Computed values

| formula | case | theory | remark | result |
|---|---|---|---|---|
| Mo (110), bare | reaction Si(nPr)(OMe)3 → SiC5H13O2* + CH2O* + H* (in which further bonds part too; Si(nPr)(OMe)3 = trimethoxy(propyl)silane), surface cell area 1.12 nm² | r2SCAN+rVV10 | not checked against measurements; other bonds change too | ΔE_rxn (separated reactants → adsorbed products, surface annealed) -3.41 eV |
| the reaction Ru(hfac)2(CO)2* + O* → Ru(hfac)(CO)2* + CF3C(O)2CHC(CF3)O* on Ru(0001) | hfac: hexafluoroacetylacetonate | rev-vdW-DF2 | this method puts whole depositions too far uphill | energy change of the surface reaction, each species adsorbed on its own -0.47 eV |
| conversion of the SiHOC(CH3)(CHC(CH3)(O)) adsorbate to acetylacetonate and SiH adspecies at the Si-terminated (011) face of IrSi (Miller indices for a unit cell with b < a < c) | acac: acetylacetonate | optB88-vdW//rev-vdW-DF2 | not checked against measurements | energy change of the surface reaction, each species adsorbed on its own 0.95 eV |
| surface reaction MoO2Br2* + SiI3* ⟶ MoO2Br* + SiBrI3* on the Si-terminated tetragonal MoSi2(112) slab | - | r2SCAN+rVV10//rev-vdW-DF2 | this method puts whole depositions too far uphill; the surface itself rearranges | energy change of the surface reaction, each species adsorbed on its own 0.44 eV |
| fluorine-terminated m-HfO2(-111) with a F surface density of 18.3 nm⁻² | etch step *HfF5 + *O + HF(g) + H2O(g) → *HfF5-F + *O-H + H2O(g) (HF splitting its H-F bond over HfF5 and O, with H2O as the proton's relay), 1.31 nm² supercell | r2SCAN+rVV10 | not checked against measurements; other bonds change too; the product isn't quite the equation's; the surface is metastable, as it has a lower form | reaction energy from the separated reactants to the separated products 0.06 eV; ΔE from separated reactants to adsorbed products, prior to desorption -0.83 eV; desorption energy of the volatile product 0.90 eV |
| the reaction CH2* → CH* + H* on Cu(111) | - | RPBE//rev-vdW-DF2 | not checked against measurements | energy change of the surface reaction, each species adsorbed on its own 0.44 eV |
| Al–Cl bond cleavage in adsorbed Al(N(CH3)2)Cl to give adsorbed Al(N(CH3)2) and Cl on Al/Ir-terminated IrAl(110) | - | RPBE//rev-vdW-DF2 | this method puts whole depositions too far uphill | energy change of the surface reaction, each species adsorbed on its own 0.49 eV |
| BBB_ad → B2_ad + B_ad on RhSi(011) (MnP-type, Si-terminated, axes b < a < c) | - | r2SCAN+rVV10//rev-vdW-DF2 | not checked against measurements | energy change of the surface reaction, each species adsorbed on its own 0.71 eV |
| model native oxide of Cu: Cu2O(100), bridging OH coverage 5.6 per nm² | reaction HfCl4 → HfCl3* + Cl* at a full inhibitor layer of butanethiol (bound by BuSH + OH* → C4H9S* + H2O; 5.6 per nm²), less one molecule per cell,, surface cell area 1.43 nm² | r2SCAN+rVV10 | not checked against measurements; a product has no bond to the surface, and might desorb; a surface atom is drawn up, over an unknown barrier | energy change of reaction from isolated reactants to adsorbed products -1.19 eV |
| the reaction Co(Cp)* → Co* + (Cp)* on Co/Si-terminated CoSi(100) | - | r2SCAN+rVV10//rev-vdW-DF2 | this method puts whole depositions too far uphill; the energy of spin polarization is rev-vdW-DF2's; the slab's lower magnetic state isn't used | energy change of the surface reaction, each species adsorbed on its own 1.93 eV |
| clean NiO(100) | etch step *OH + *OH → *O + H2O(g) (H2O forming from OH and a neighbouring OH; once the site has reacted with 2 HCl), 1.38 nm² supercell | HSE06-D3(BJ)//r2SCAN+rVV10 | not checked against measurements; no Hubbard U; other bonds change too; the initial surface may have a lower form | ΔE to separated products, best site found 1.16 eV |
| CH2CH* → CH2C* + H* on Ir(111) | - | rev-vdW-DF2 | not checked against measurements | energy change of the surface reaction, each species adsorbed on its own -0.45 eV |
| H transfer from adsorbed cyclo[CH2CH2CHCHCH] to the Rh(111) surface to form adsorbed cyclopentadiene | - | rev-vdW-DF2 | not checked against measurements | energy change of the surface reaction, each species adsorbed on its own -0.40 eV |
| SiH2CH3* dissociation into SiHCH3* and H* on the Si-terminated C49-TiSi2(021) surface (a < c < b) | - | r2SCAN+rVV10//rev-vdW-DF2 | not checked against measurements | energy change of the surface reaction, each species adsorbed on its own -0.20 eV |
| surface reaction AlH(CH3)2Cl* + TaCl4* ⟶ Ta(CH3)Cl4* + AlH(CH3)Cl* on the Al-terminated Al3Ta(110) slab | - | r2SCAN+rVV10//rev-vdW-DF2 | this method puts whole depositions too far uphill; the program warned about an electronic state | energy change of the surface reaction, each species adsorbed on its own 0.31 eV |
| reaction CH3* → CH2* + H* on Al-terminated RuAl(100) precovered with 7.4 CH3 per nm² | supercell area of 1.07 nm² | optB88-vdW//rev-vdW-DF2 | not checked against measurements; the layer rearranges into a higher form than its reference, and a lower one may exist | energy change of the surface reaction, each species adsorbed on its own 0.53 eV |
| the reaction CH3OH* → CH3* + OH* on Al/Co-terminated CoAl(110) | - | optB88-vdW//rev-vdW-DF2 | not checked against measurements | energy change of the surface reaction, each species adsorbed on its own -1.18 eV |
| the reaction Pt(MeCp)(CH3)3* → Pt(MeCp)(CH2)(CH3)2* + H* on Pt(111) | - | r2SCAN+rVV10//rev-vdW-DF2 | this method puts whole depositions too far uphill | energy change of the surface reaction, each species adsorbed on its own -1.83 eV |
| surface reaction TiI4* + AlCl3* → AlCl3I* + TiI3* on the Al-terminated γ-TiAl(110) surface | - | r2SCAN+rVV10//rev-vdW-DF2 | this method puts whole depositions too far uphill; the energy of spin polarization is rev-vdW-DF2's; an adsorbed state has a lower form, perhaps behind a barrier; the slab's lower magnetic state isn't used | energy change of the surface reaction, each species adsorbed on its own -0.91 eV |
| mono-Cl-terminated Si(100)-(2×1) (one Cl bonded to each dimer atom) | etch step (*Si)2GeCl2 → the surface without it + GeCl2(g) (GeCl2 leaving; once the site has reacted with 1 Cl2; Ge in place of the reacting Si atom), 1.18 nm² supercell | rev-vdW-DF2//r2SCAN+rVV10 | not checked against measurements; includes the strain of a crowded layer | reaction energy to the adsorbed products, before desorption 0.07 eV |
| the reaction AlHBr2* → AlHBr* + Br* on Al-terminated Al3Ti(110) | - | RPBE//rev-vdW-DF2 | this method puts whole depositions too far uphill | energy change of the surface reaction, each species adsorbed on its own 0.19 eV |
| CH3CH(O)CH2N(CH2)CH2* → CH3CH(O)CH2NCH2* + CH2* on Ni-terminated δ-Ni2Si(100) (b < a < c) | - | RPBE//rev-vdW-DF2 | not checked against measurements | energy change of the surface reaction, each species adsorbed on its own 0.02 eV |
| elementary step AlH(CH3)2* → Al(CH3)2* + H* over Al/Ni-terminated NiAl(110) with 12.8 Al adatoms per nm² | supercell area of 0.94 nm² | optB88-vdW//rev-vdW-DF2 | this method puts whole depositions too far uphill; an adsorbed state may be short-lived | energy change of the surface reaction, each species adsorbed on its own 0.27 eV |
| the reaction Ti(NH2)Cl* → Ti(HCl)(NH)* on N/Ti-terminated TiN(100) | - | r2SCAN+rVV10//rev-vdW-DF2 | this method puts whole depositions too far uphill | energy change of the surface reaction, each species adsorbed on its own 3.34 eV |
| a-SiO2 with OH:Si = 1:6 (Si36O75H6 cell) | reaction Si-O + HCl → Si-Cl + H-O of one molecule with one Si-O bond, for one representative 1.64 Å Si–O bond, attacked Si coordinated by 4 O, leaving O by 2 Si, Si–O–Si angle 132° | r2SCAN on r2SCAN+rVV10 geometries | the same calculation in r2SCAN+rVV10 missed its lab check on reaction energies; the glass is a bond-switching model; includes a lasting rearrangement of the glass | energy of the product minus that of the free molecule plus the empty glass 0.81 eV |
| Co (0001), bare | reaction MoO2Cl2 → MoO2Cl* + Cl* at a full inhibitor layer of aniline (bound by aniline → C6H6N* + ½ H2; 2.0 per nm²), surface cell area 1.47 nm² | optB88-vdW//r2SCAN+rVV10 | not checked against measurements; the inhibitors move aside, over an unknown barrier | energy change of reaction from isolated reactants to adsorbed products -2.82 eV |
| methyl-terminated OSG (SiCOH) with Me/Si ≈ 0.33 (Si30C10O55H30 cell) | reaction Si-O + NH3 → Si-NH2 + H-O of one molecule with one Si-O bond, lowest among the bonds of this kind examined | PBE0-D3(BJ) on r2SCAN+rVV10 geometries | the same calculation in r2SCAN+rVV10 missed its lab check on reaction energies; the glass is a bond-switching model | energy of the product minus that of the free molecule plus the empty glass -0.25 eV |
| α-cristobalite SiO2(101) with 4.9 single silanols per nm² | reaction O-H* + O-BCl2* → (O)2BCl* + HCl (later ligand exchange; following O-H* + BCl3 → O-BCl2* + HCl; the grafted B is bonded to one O of the surface), 1.63 nm² cell | ωB97M-V//r2SCAN+rVV10 with a CCSD(T) cluster correction | not checked against measurements | net reaction energy to the desorbed, separated products 0.44 eV; reaction energy to the adsorbed products, before desorption 0.10 eV; desorption energy of the gas-phase product 0.34 eV |
| the reaction SiCl3OC(CH3)(CHC(CH3)(O))* → SiCl2OC(CH3)(CHC(CH3)(O))* + Cl* on Si-terminated NiSi2(111) | - | rev-vdW-DF2 | not checked against measurements; a lower, chelated state may have been missed | energy change of the surface reaction, each species adsorbed on its own -0.99 eV |
| the reaction NH2NH* → NHNH* + H* on Mo/N-terminated β-Mo2N(001) | - | r2SCAN+rVV10//rev-vdW-DF2 | not checked against measurements | energy change of the surface reaction, each species adsorbed on its own -0.69 eV |
| NH2/OH/NH-terminated amorphous Si2N2O (1.7, 3.4 and 3.4 groups/nm², respectively) | reaction N-H* + SiCl4 → N-SiCl3* + HCl, surface cell area 1.18 nm² | ωB97M-V//r2SCAN+rVV10 | not checked against measurements; its edge-sharing tetrahedra may be unusually reactive; one patch of a glass that a learned potential made; the adsorbed by-product has given its proton to another atom; the slab has a lower form | energy change of reaction from isolated reactants to adsorbed products -0.89 eV; E_des of the gaseous product 0.69 eV |
| AlCl2I(a) → AlClI(a) + Cl(a) on the Al-terminated (001) face of θ-CuAl2 | - | RPBE//rev-vdW-DF2 | this method puts whole depositions too far uphill | energy change of the surface reaction, each species adsorbed on its own 0.03 eV |